First-principles data

| Compound | Space group | Case | Theory | Result | observed |
|---|---|---|---|---|---|
| tetragonal Ba$_2$PdH$_4$ | No. 139 | - | PET-MAD-S 1.6 (machine-learned potential) | volume 17.6 Å³/atom | - |
| Li2Be2PBi | P4mm | - | PBEsol | shear modulus (Hill average) 17.33 GPa; Young's modulus (Hill average) 46.63 GPa; elastic constant C11 139.2 GPa; elastic constant C12 4.66 GPa; elastic constant C13 22.10 GPa | - |
| hexagonal YHfPt$_4$Si$_2$ | No. 187 | - | PBEsol | energy of formation -1.07 eV/atom | - |
| AlNbO4 | F-43m | - | PBEsol | calculated smallest direct gap 5.196 eV | - |
| Li2O | Fm-3m | +4.5% uniaxial strain along [001], other dimensions held | BLYP | energy relative to the unstrained cell 9.938 meV/atom; uniaxial stress, positive in tension 8.577 GPa | - |
| orthorhombic SnGeSi$_4$ | No. 44 | under an applied pressure of 0.5 GPa | r2SCAN | longest distance from Si to its first shell of neighbours 2.550 Å; change in volume -0.613 % | - |
| rhombohedral As$_2$Se$_3$ | No. 166 | - | rev-vdW-DF2 | calculated band gap 0.21 eV | As2Se3 (amorphous): optical gap = 1.77 eV |
| rhombohedral Sr$_2$LaNbO$_6$ | No. 148 | - | SevenNet-l3i5 (machine-learned potential) | energy of formation -2.98 eV/atom | - |